Calculated properties

the interface between Au(111) and PtSi(011) (MnP structure) was studied in r²SCAN+rVV10, where its ideal work of separation equals 2.28 J/m2, its W$_{ad}$ (capped at 2γ_metal) equals 2.28 J/m2, its Young–Dupré contact angle equals 30 deg and its interfacial distance equals 1.84 Å. Within HSE06 with spin–orbit coupling, CdTe/Hg0.625Zn0.375Te on CdTe(001) is found to have a conduction band lineup (Hg$_{0.625}$Zn$_{0.375}$Te measured from CdTe) of -0.605 eV, a valence band lineup (CdTe measured from Hg$_{0.625}$Zn$_{0.375}$Te) of -0.375 eV, a computed bandgap of CdTe of 1.266 eV and a computed bandgap of Hg$_{0.625}$Zn$_{0.375}$Te of 0.287 eV. Within a dielectric-dependent hybrid with spin–orbit coupling, the junction between BaZr$_{0.25}$Ti$_{0.75}$O$_{3}$ and SrZr$_{0.75}$Hf$_{0.25}$O$_{3}$, coherently strained to (001)-oriented BaZr$_{0.25}$Ti$_{0.75}$O$_{3}$ (remark: this method failed a lab check: barrier for electrons) is found to have a conduction band lineup (SrZr$_{0.75}$Hf$_{0.25}$O$_{3}$ measured from BaZr$_{0.25}$Ti$_{0.75}$O$_{3}$) of 1.944 eV. Mn$_{3}$Ta on top of amorphous ZrO$_{2}$ was studied in r²SCAN with HSE06 band edges (remark: a learned potential made the glass; doubtful), where its Schottky barrier to the valence band equals 3.766 eV.